First-principles data

r2SCAN gives Na4SeSO8 (No. 22) (remark: doubtful) a hole eff. mass (directional harmonic avg.) of 5.098 m_0.